First-principles data

Formula, Symmetry, Case, Theory, Result
hexagonal Sc₄C₂SbTe, No. 187, "(11-20)-oriented surface, 6.9 Å thick layer", DFT-r2SCAN, ionization energy 4.20 eV
cubic Hf₃ZrCN₃, No. 221, "neutral C monovacancy, 32 atoms/cell", SG4, density of states within about 0.4 eV of the Fermi level 0.319 states/eV per atom